Calculated properties

1. Ti at the Σ19 (331)[1-10] symmetric tilt grain boundary in fcc Cu, one solute atom per 1.11 nm²: r2SCAN (remark: this method missed its lab check) minimum segregation energy over all sites, relative to a substitutional site in bulk Cu (negative if bound) -0.36 eV